Within HSE06, Pb on Ga's site in wurtzite GaN (P63mc) (charge 0, spin 1/2, about C3v symmetry, nucleus: Ga with 4 N at 1.93 to 1.96 Å, 5.26 Å from the atom with the most spin, mean of 3 alike) (remark: the isotropic part lacks core polarization) is found to have an A_iso(⁶⁹Ga) of -16.2 MHz and a b(⁶⁹Ga) (axial hf term, A∥ = a + 2b) of 1.83 MHz.